* Ir(111), with a quarter layer of O in fcc hollows (2×2), surface Ir atom (bonded to O and 9 Ir, and to C and Co of the adsorbate; 1.1 Å below the adsorbate-free surface's top heavy atom) beside reacted CoCp(CO)2 (split into C6H5CoO (on Ir) and CO (on Ir)), coverage 0.98 per nm²: RPBE ΔSCF on r2SCAN+rVV10 geometries (remark: its lab check passed, but had no case like this; other products may be lower) Ir 4f7/2 core-electron binding energy (CEBE) from E_F on a scale anchored to one measured line 60.96 eV, ΔE_B(Ir 4f7/2) relative to the substrate line 0.15 eV